| compound | space group | case | method | remark | result | observed |
|---|---|---|---|---|---|---|
| Chevrel-phase UMo₆S₈ | - | +2% biaxial strain in the (10-10) plane | PBEsol | - | lattice parameter c 11.55 angstrom; volumetric mass density 6.754 g/cm^3; mean distance to the closest neighbouring atom 2.434 angstrom; minimum distance from U to its nearest neighbors 2.799 angstrom; longest U–X distance (X = first-shell neighbor) 2.954 angstrom; (101̄0) out-of-plane strain -1.700 % | unstrained UMo6S8 (rhombohedral, R-3): a = 9.05, c = 11.32 Å (hexagonal axes) |
| scheelite-type CaMoO₄ | No. 88 | -0.8% biaxial strain in the (100) plane | HSE06 | - | lattice parameter c 11.37 angstrom; volumetric mass density 4.251 g/cm^3; mean distance to the closest neighbouring atom 1.877 angstrom; minimum distance from Ca to its nearest neighbors 2.443 angstrom; longest Ca–X distance (X = first-shell neighbor) 2.487 angstrom; (100) out-of-plane strain 0.641 % | unstrained CaMoO4 (I41/a): density = 4.255 g/cm³ (single crystal, 298 K); unstrained CaMoO4 (scheelite, I41/a): a = 5.226, c = 11.43 Å (298 K, X-ray diffraction) |
| Ge₃S₄Te₂ | No. 156 | +1% biaxial strain in the (0001) plane | r²SCAN+D3(BJ) | doubtful | lattice parameter c 19.18 angstrom; (0001) out-of-plane strain -0.798 % | - |
| Hf₄AuCu₂Ga | No. 166 | - | r²SCAN | doubtful: two programs disagree under PBEsol | lattice parameter c 22.78 angstrom | - |
| In₅C₃N | No. 186 | +1.5% biaxial strain in the (10-10) plane | r²SCAN | - | lattice parameter c 25.72 angstrom; volumetric mass density 6.749 g/cm^3; mean distance to the closest neighbouring atom 2.204 angstrom; minimum distance from In to its nearest neighbors 2.151 angstrom; longest In–X distance (X = first-shell neighbor) 2.507 angstrom; (101̄0) out-of-plane strain -1.182 % | - |
| BaSr2Ti3O9 | P4/mmm | -0.5% biaxial strain in the (100) plane | r²SCAN | - | lattice parameter c 11.77 angstrom; volumetric mass density 5.460 g/cm^3; mean distance to the closest neighbouring atom 2.117 angstrom; minimum distance from Sr to its nearest neighbors 2.737 angstrom; longest Sr–X distance (X = first-shell neighbor) 2.785 angstrom; (100) out-of-plane strain 0.332 % | - |
| PbO | No. 38 | - | r²SCAN | doubtful | lattice parameter c 8.328 angstrom | - |
| TiAu4 | I4/m | -3% uniaxial strain along [110] | r²SCAN | - | lattice parameter c 4.073 angstrom; volumetric mass density 16.47 g/cm^3; mean distance to the closest neighbouring atom 2.814 angstrom; minimum distance from Au to its nearest neighbors 2.802 angstrom; longest Au–X distance (X = first-shell neighbor) 3.023 angstrom; mean lateral strain ε_lat 1.237 % | unstrained TiAu4 (NiMo4 type, I4/m): c = 4.002 Å |
| MnPt₉Au₂ | No. 123 | -1.5% biaxial strain in the (100) plane | PBEsol | - | lattice parameter c 11.66 angstrom; volumetric mass density 20.35 g/cm^3; mean distance to the closest neighbouring atom 2.719 angstrom; minimum distance from Mn to its nearest neighbors 2.672 angstrom; longest Mn–X distance (X = first-shell neighbor) 2.778 angstrom; (100) out-of-plane strain 2.029 % | - |
| Sr₂IrO₄ | No. 123 | -1% biaxial strain in the (100) plane | r²SCAN | - | lattice parameter c 3.357 angstrom; volumetric mass density 6.315 g/cm^3; mean distance to the closest neighbouring atom 2.125 angstrom; minimum distance from Ir to its nearest neighbors 1.912 angstrom; longest Ir–X distance (X = first-shell neighbor) 1.912 angstrom; (100) out-of-plane strain 0.370 % | - |
| LiTiPb2O6 | R3 | +3% uniaxial strain along [1-100] | r²SCAN | - | lattice parameter c 14.59 angstrom; volumetric mass density 7.376 g/cm^3; mean distance to the closest neighbouring atom 2.029 angstrom; minimum distance from Pb to its nearest neighbors 2.134 angstrom; longest Pb–X distance (X = first-shell neighbor) 2.383 angstrom; mean lateral strain ε_lat -0.984 % | - |
| Mo2CoPtAl8 | R3 | -1.5% biaxial strain in the (10-10) plane | r²SCAN | - | lattice parameter c 25.10 angstrom; volumetric mass density 6.385 g/cm^3; mean distance to the closest neighbouring atom 2.567 angstrom; minimum distance from Al to its nearest neighbors 2.482 angstrom; longest Al–X distance (X = first-shell neighbor) 2.957 angstrom; (101̄0) out-of-plane strain 1.219 % | - |